Computed values

- BeS (beryllium sulphide) [Imm2]: r2SCAN shear modulus 51 GPa, Young's modulus 125 GPa
- TlGdTi2O6 [Cmc21]: r2SCAN shear modulus 35 GPa, Young's modulus 88 GPa
- MoO2Cl2 (molybdenum dioxydichloride) [Cc]: r2SCAN shear modulus 9 GPa, Young's modulus 23 GPa
- Cu2SiO3 [Pmmn]: r²SCAN+U+rVV10 shear modulus 45 GPa, Young's modulus 122 GPa
- Fe3Zn [Fm-3m]: r2SCAN shear modulus 52 GPa, Young's modulus 142 GPa
- NiBe7 [Fm-3m]: r2SCAN shear modulus 81 GPa, Young's modulus 204 GPa
- Na4SrFe3(PO4)4 [Pm]: r²SCAN+U shear modulus 39 GPa, Young's modulus 101 GPa
- Lu2Sc2Ag3Al [P-4m2]: PBEsol shear modulus 33 GPa, Young's modulus 87 GPa
- CrZrV2O6 [R3]: r2SCAN shear modulus 87 GPa, Young's modulus 228 GPa
- Tb8P2S7 [P-31m]: r2SCAN shear modulus 54 GPa, Young's modulus 134 GPa
- Be2Mn2Al3Rh5Se16 [P2]: r2SCAN shear modulus 41 GPa, Young's modulus 107 GPa
- ReCuAl2 [P4/mmm]: r2SCAN shear modulus 97 GPa, Young's modulus 249 GPa
- LaBiHf2O7 [P3121]: r2SCAN shear modulus 76 GPa, Young's modulus 188 GPa
- CoNi3Si8 [Pm-3m]: r2SCAN shear modulus 86 GPa, Young's modulus 221 GPa
- Lu2CoMnO6 [P21/c]: r²SCAN+U shear modulus 87 GPa, Young's modulus 228 GPa
- TaO2Br (tantalum dioxybromide) [Im-3]: r2SCAN shear modulus 19 GPa, Young's modulus 52 GPa
- NbOF [P63mc]: r²SCAN+rVV10 shear modulus 54 GPa, Young's modulus 135 GPa
- Sr2CdP2 [Cmc21]: r2SCAN shear modulus 30 GPa, Young's modulus 75 GPa
- BP4O7N3 [Cc]: r2SCAN shear modulus 61 GPa, Young's modulus 136 GPa
- MnTiGeO5 [P-1]: r²SCAN+U shear modulus 52 GPa, Young's modulus 135 GPa
- (ClF2)(AsF6) (difluorochloronium hexafluoroarsenate) [C2/c]: r²SCAN+rVV10 shear modulus 7 GPa, Young's modulus 17 GPa
- Ca2CrRuO6 [P21/c]: r²SCAN+U shear modulus 98 GPa, Young's modulus 249 GPa
- RbInSn3Ge2 [Cmc21]: r2SCAN shear modulus 28 GPa, Young's modulus 69 GPa
- SrAl2Te4 [I422]: r²SCAN+rVV10 shear modulus 18 GPa, Young's modulus 45 GPa
- Y3Ga2Ge2 [Immm]: r2SCAN shear modulus 62 GPa, Young's modulus 149 GPa
- Sc3Hf4N8 [C2/m]: r2SCAN shear modulus 168 GPa, Young's modulus 403 GPa
- Chevrel-phase MgMo3Se4 [P-1]: r2SCAN shear modulus 35 GPa, Young's modulus 88 GPa
- CaPd3B [R3m]: r2SCAN shear modulus 26 GPa, Young's modulus 74 GPa
- Cu2B2Se3S [C2]: r2SCAN shear modulus 57 GPa, Young's modulus 144 GPa
- Ti6Fe7 [I4/mmm]: r2SCAN shear modulus 100 GPa, Young's modulus 251 GPa
- RbNbTe2 [P63/mmc]: r²SCAN+rVV10 shear modulus 31 GPa, Young's modulus 76 GPa
- PbNb2O6 (lead metaniobate) [Pbcn]: r2SCAN shear modulus 46 GPa, Young's modulus 120 GPa; vs experiment: PbNb2O6 (phase not stated): Young's modulus 29 GPa (ceramic, poled)